{"compound": "orthorhombic GdSeO3Cl", "space_group": "No. 62", "method": "BEEF-vdW", "remark": "doubtful: it includes the strain energy of another functional's geometry", "heat of formation [eV atom⁻¹]": -2.1}